Formula  Space group  Case  Theory  Remark  Result
ZnInGaO4  R3m  Sb on Zn's site, ordered model, charge +3, no free-carrier scattering, 1e20 defects/cm³  PBEsol (partly with r2SCAN force constants) + T-matrix and Boltzmann transport  the same calculation in r2SCAN missed its lab check on dopants that give free carriers; the real, disordered material conducts heat much less well  mean phonon-defect scattering rate from the mass change alone (1.5 THz) 0.66 ns⁻¹
silicon  -  bismuth-vacancy complex (Bi_Si–V_Si), charge -1, spin 1, about C3v symmetry, nucleus: Si with 3 Si at 2.34 to 2.36 Å, with the most spin, mean of 3 alike  PBEsol on HSE06 geometries  the isotropic part lacks core polarization  isotropic ²⁹Si hyperfine coupling a -139 MHz; axial ²⁹Si hyperfine coupling b (A∥ = a + 2b) -13.8 MHz
Cl/NH-terminated β-Si3N4(0001) (6.0 Cl/nm², 6.0 NH/nm²)  -  etch step (*N)2SiCl2 + HCl(g) → (*N)SiCl3 + *NH (HCl breaking the Si-N back bond; once the site has reacted with 1 HCl; the site also has a dative bond to *NH2), simulation cell of 1.50 nm²  HSE06-D3(BJ)//r2SCAN+rVV10 with a ωB97M-V cluster correction  r2SCAN+rVV10 missed its lab check on barriers; a barrierless path may exist; a higher saddle may lie on the way; includes the relief of any strain from the step before; other bonds change too; the saddle covers only a later part of the step  activation barrier (from the start of the path) 4.22 eV; transition-state energy (relative to the separated reactants) 2.07 eV
vacuum-separated HfO2 (111) slab containing 5 cation planes and constructed from the non-centrosymmetric orthorhombic structure (space group Pca2_1)  -  polar axis [001], 4 added O (peroxo) per side per 45 Å² cell  LDA on r2SCAN+rVV10 geometries  not checked against measurements; the relaxation didn't fully converge; unsure, as the film's gap is nearly or fully closed in r2SCAN+rVV10; without spin, though a triplet is lower in r2SCAN+rVV10; includes the effect of the field from its faces' net charge  excess energy per surface area (mean of both faces, relative to the crystal and free O2 at 0 K) 1.767 J/m²; energy relative to the bulk monoclinic (P21/c) phase and free O2 at 0 K 543.8 meV per cation; energy change from the bare film (per O added as a peroxide, taking up O2, negative if favorable) 0.069 eV
gas-phase ligand exchange Rh(acac)(cod) + SiCl4 → Rh(cod)Cl + SiCl3OC(CH3)(CHC(CH3)(O))  -  acac: acetylacetonate, cod: 1,5-cyclooctadiene  transition-state theory with Eckart tunneling on PW6B95-D3(BJ)//ωB97X-D3(BJ)  not checked against measurements  log10 of the rate constant in cm³ molecule⁻¹ s⁻¹ (100 °C, high-pressure limit) -21.8; log10 of the rate constant in cm³ molecule⁻¹ s⁻¹ (200 °C, high-pressure limit) -20.5; log10 of the rate constant in cm³ molecule⁻¹ s⁻¹ (300 °C, high-pressure limit) -19.7; log10 of the rate constant in cm³ molecule⁻¹ s⁻¹ (400 °C, high-pressure limit) -19.1
RuCl2(CO)3 + AlH3 → RuCl(CO)3 + AlH3Cl reaction with all species adsorbed on Al/Ru-terminated RuAl(110)  -  -  rev-vdW-DF2  this method missed its lab check; a much lower path may exist; the path's real top is probably higher; only an estimate, as no saddle converged  activation barrier from the separately adsorbed reactants 2.28 eV
cubic ordered Mg0.125Zn0.875Se  F-43m  tungsten interstitial defect, atomically ordered alloy  HSE06  a lower state may be missing; this method missed its lab check on levels  emission width at 300 K (electron capture at charge +3) 0.30 eV
BaCl(H2O)7⁺ (aq)  -  triangular dodecahedron, spin multiplicity 1  B3LYP-D4/C-PCM with 12 explicit outer waters  a structure keeps a stray imaginary mode  number of hydrogen bonds accepted from the outer waters 8
gas-phase dissociative electron attachment e⁻ + Hf(NMe2)3(O2CH) → Hf(NMe2)3⁻ + O2CH  -  -  ωB97M-V//ωB97X-D3(BJ)  not checked against measurements  thermochemical threshold energy at 0 K 5.94 eV
single Cl2 molecule + free-standing monolayer h-BN with an 16-atom, four-ring pyrene-shaped pore and 10 rim atoms each terminated by one H  -  the defect, once relaxed, is different on its two sides, one of which is termed upper  HSE06-D3(BJ) on r2SCAN+rVV10 geometries  r2SCAN+rVV10 missed its lab check on the few such cases measured; the molecule can also react with the sheet  adsorption energy (in its physisorption well on the way in from above, negative if bound) -0.272 eV
Al(CH3)2* + ZrI4* → Al(CH3)2I* + ZrI3* on the Al-terminated (110) surface of D0₂₃ ZrAl3  -  -  harmonic transition-state theory on rev-vdW-DF2  this method missed its lab check on barriers; close to its periodic image, so may depend on the cell's size; only an estimate, as no saddle converged  log10 of the forward rate constant in s⁻¹ (200 °C, per site at unit coverages) 5.9; log10 of the forward rate constant in s⁻¹ (300 °C, per site at unit coverages) 6.9; log10 of the forward rate constant in s⁻¹ (400 °C, per site at unit coverages) 7.7; log10 of the backward rate constant in s⁻¹ (300 °C, per site at unit coverages) 9.6
cubic diamond (carbon)  -  aluminum-nitrogen pair (Al_C–N_C), charge +1, spin 1/2, about Cs symmetry, nucleus: C with 4 C at 1.50 to 1.56 Å, 1.5 Å from the atom with the most spin, mean of 2 alike  r2SCAN on HSE06 geometries  probably depends on the cell's size  net spin on the atom (in its Voronoi cell) 0.008 electrons
a single Co adatom at a B step (with a triangular microfacet) of Au(111)  -  -  transition-state theory on PBEsol with r2SCAN+rVV10's prefactor  the same calculation in r2SCAN+rVV10 missed its lab check on barriers  rate per path of descending the step by a hop (25 °C) 2900 s⁻¹; rate per path of descending the step by a hop (100 °C) 190000 s⁻¹; rate per path of descending the step by a hop (250 °C) 2.2e+07 s⁻¹; rate per path of descending the step by a hop (400 °C) 3.1e+08 s⁻¹
amorphous ZrO2/amorphous SiO2 heterostructure  -  Zr atom (bonded to 6 O at 1.94 to 2.55 Å; 2.8 Å from the defect's centre; 1.8 Å into the amorphous ZrO2 from the interface) at interstitial H (charge +1; 0.9 Å into the amorphous ZrO2 from the interface) in a stack  HSE06 ΔSCF  atoms' shifts narrowly missed their lab check; one small model of the interface; includes a wider rearrangement of the stack  core-level Zr 3d binding-energy shift (relative to the mean line inside the amorphous ZrO2 without the defect) 0.27 eV
N-doped 2H-MoS2 (P63/mmc) with 1.56% of S sites substituted (5.8×10²⁰ cm⁻³)  -  bulk layered material, ordered neutral dopants, lattice constants fixed at pristine r2SCAN+rVV10 values, SOC neglected  r2SCAN on r2SCAN+rVV10 geometries  the same calculation in HSE06 missed its lab check  calculated change in the band gap on doping (between the host-like band edges) -0.087 eV
rutile (titanium dioxide)  -  palladium at the titanium position, charge +2, spin 1, about Cs symmetry, nucleus: Ti with 6 O at 1.82 to 2.18 Å, 2.18 Å from the atom with the most spin, mean of 2 alike  DD-PBE0 on HSE06 geometries  not checked against measurements; a lower, rearranged state exists  quadrupole coupling eQVzz/h of ⁴⁷Ti -17.1 MHz
Bi at the Cu Σ11 (332) symmetric tilt GB with [1-10] tilt axis (fcc)  -  Cu substitutional site, 2.4 Å off the boundary plane, 1 solute/1.20 nm²  r2SCAN  this method missed its lab check  segregation energy from a substitutional site in bulk Cu (negative if bound) -0.26 eV
RuTi  Pm-3m  Re on Ti's site  r2SCAN  -  Bader charge of Re -0.14 e; magnetic moment of Re 0 μB; relaxation volume -0.9 Å³; shortest Re-Ru distance 2.67 Å; shortest Re-Ti distance 3.03 Å
wet-chemical oxidation of the Si-Si bond in the silicon model cluster SiH3-SiH3 by aqueous HO2⁻  -  stepwise oxidation mechanism, 2 additional explicit waters, etchant concentration 1 mol/L  ωB97M-V/SMD//B3LYP-D4  this method missed its lab check  electronic energy of the reactant complex relative to the separated reactants -22.2 kJ/mol; electronic energy of the first transition state relative to the separated reactants (Si-O forms) -24.4 kJ/mol; electronic energy of the intermediate relative to the separated reactants (with the bond whole) -38.7 kJ/mol; electronic energy of the second transition state relative to the separated reactants (Si-O forms, Si-Si breaks and O-O breaks) 1.0 kJ/mol; electronic energy of the product complex relative to the separated reactants -553.9 kJ/mol
AlN(0001) surface with three F atoms per four surface Al atoms  -  C atom (bonded to H and 2 C; C-C 1.41 Å; one of 4 alike) of intact adsorbed aniline, θ = 1.00 nm⁻²  HSE06 ΔSCF on r2SCAN+rVV10 geometries  not checked against measurements; the slab has an unscreened polarization field; a bond of the surface opens  core-level C 1s binding-energy shift (relative to C bonded to H and 2 C in gaseous aniline, a mean over 4 such atoms) 1.29 eV
an O vacancy near the interface of amorphous Al2O3 on bixbyite In2O3(001)  -  3.1 Å into the amorphous Al2O3 from interface 2, at a site bonded to 3 Al  HSE06  one site in one model; shallow levels aren't counted; a lower structure may be missing  stable charge across the gap of bixbyite In2O3 2 e
cubic Sc2O3  Ia-3  Li on Sc's site, on the 8a site with 6 O neighbours at a mean 2.12 Å  HSE06  a charge may not be stable; the host's gap may be too narrow  transition level above valence band (+3/+2) 0.30 eV; transition level below conduction band (+3/+2) 5.42 eV
zinc oxide  -  silver-silicon pair (Ag_Zn–Si_Zn), charge +1, C1 symmetry, local vibrational mode: the 2nd highest of 5  PBEsol at r2SCAN's lattice  its lab check passed, but had no case like this  harmonic wavenumber 798 cm-1
the aqueous cleavage of the Si-Si bond of SiH2(SiH3)-SiH3 (a cluster model of silicon) by HF  -  6 further explicit waters, etchant at 1 mol/L, associative path  ωB97M-V/SMD//B3LYP-D4  this method missed its lab check  Gibbs energy of the reactant complex relative to the separated reactants (25 °C) 29.8 kJ/mol; Gibbs energy of the first transition state relative to the separated reactants (Si-F forms and 2 H transfers, 25 °C) 84.7 kJ/mol; Gibbs energy of the intermediate relative to the separated reactants (adduct, 25 °C) 74.5 kJ/mol; Gibbs energy of the second transition state relative to the separated reactants (Si-Si breaks and H transfer, 25 °C) 104.3 kJ/mol; Gibbs energy of the product complex relative to the separated reactants (25 °C) -51.5 kJ/mol
gaseous V(OiPr)2  -  name: diisopropoxovanadium  binary-encounter-Bethe (BEB) theory on G0W0 levels//ωB97X-D3(BJ)  not checked against measurements  total electron-impact ionization cross section at 50 eV 24.0 Å²; total electron-impact ionization cross section at 70 eV 25.7 Å²; total electron-impact ionization cross section at 100 eV 25.3 Å²; total electron-impact ionization cross section at 200 eV 20.5 Å²; total electron-impact ionization cross section at 500 eV 12.3 Å²; total electron-impact ionization cross section at 1000 eV 7.50 Å²
Nb diffusion along the coincident-site Rh(111)/Al2O3(0001) heterointerface (Al-terminated α-Al2O3)  -  commensurate 3:1 interface supercell, rotated 30°, Al2O3 strained -2.2%/-2.2%  r2SCAN  this method missed its lab check; an idealized interface; the cell's two interfaces act on each other across the thin layer  energy of the substitutional Nb above the most stable state of Nb there 0.00 eV
clean Pd(111)  -  C atom (in CH3; bonded to 3 H, and to Pd of the surface; one of 2 alike) of reacted InMe3 (split into CH3In (on Pd) and 2 × CH3 (on Pd)), θ = 0.95 nm⁻²  r2SCAN on r2SCAN+rVV10 geometries  other products may be lower  Bader charge of C (ground state) -0.12 e; Bader charge of C (with the core hole, counting its charge) -1.09 e; adsorbate's gain of Bader electrons with the core hole (which overstates the charge transfer) 0.82; range of the initial-state C 1s shifts over the like atoms (highest less lowest) 0.06 eV
short-circuited CoAl(110)/wurtzite ZnO(0001)/CoAl(110) capacitor  -  8 cation planes thick, CsCl-type CoAl strained to fit the film, single domain  spin-polarized r2SCAN+rVV10 on geometries relaxed without spin  the same calculation in HSE06 missed its lab check; an interface reacted; carriers spilled into the film in r2SCAN+rVV10, so barriers and fields reflect a pinned band edge, not the interface  electron barrier (interface that the polarization points away from) -0.98 eV; electron barrier (interface that the polarization points toward) 0.16 eV; hole barrier (interface that the polarization points away from) 2.16 eV; hole barrier (interface that the polarization points toward) 1.02 eV
amorphous In-Ga-Zn oxide (In:Ga:Zn = 10:1:1)  -  12 O atoms (those within 4 Å of the defect) at an O vacancy holding one H (charge +1; as H on metal; the missing O was bonded to 2 In and 1 Ga; nearest metals In at 1.8 Å, In at 2.2 Å, Ga at 2.8 Å, In at 3.2 Å and In at 3.6 Å)  r2SCAN  not checked against measurements; a learned potential made the glass; without the cell's charged background, about 0.2 eV higher per unit of positive charge  mean initial-state O 1s binding-energy shift (relative to the same atoms without the defect) 0.11 eV
4H-SiC (P63mc) with Pb on 1.56% of the C sites (7.6×10²⁰ cm⁻³)  -  periodic array of neutral dopants, site beside 4 Si (hexagonal), at the undoped r2SCAN lattice, site symmetry 3m, no spin-orbit coupling  TASK on r2SCAN geometries  not checked against measurements; another form is close in energy, and other methods may prefer it  shift on doping of the lowest level into which the valence band edge splits -0.138 eV; spectral weight of the lowest level into which the valence band edge splits 82 %; shift on doping of the second-lowest level into which the valence band edge splits 1.224 eV; spectral weight of the second-lowest level into which the valence band edge splits 13 %
a-InGaZnO (In:Ga:Zn = 1:3:2)  -  In atom (bonded to 5 O; 3.44 Å from the defect) at an O vacancy (charge +2; the missing O was bonded to 1 In and 2 Ga; nearest metals Ga at 2.4 Å, In at 2.5 Å, Ga at 2.5 Å, Zn at 2.9 Å and Zn at 3.3 Å)  HSE06 on r2SCAN geometries  such values missed their lab check, which had only other elements; a learned potential made the glass  quadrupole coupling C_Q of ¹¹⁵In -203 MHz
a-InGaZnO (In:Ga:Zn = 1:3:6)  -  Zn atom (with a share of the trapped electrons; neighbours O at 1.94, 1.98 and 1.99 Å; nearest metal Zn at 2.39 Å; 3.46 Å from the defect) at interstitial H (charge -1; as a hydroxyl; nearest metals Zn at 2.2 Å, Zn at 2.4 Å, Ga at 2.4 Å, Zn at 2.7 Å and Zn at 2.8 Å)  r2SCAN  such values missed their lab check; a learned potential made the glass; metals trap two of the electrons, and in HSE06 such forms are almost never as stable as charge +1; includes a lasting rearrangement of the glass; the sign means little, as η is near 1  quadrupole coupling C_Q of ⁶⁷Zn -8.3 MHz; field-gradient asymmetry η 0.99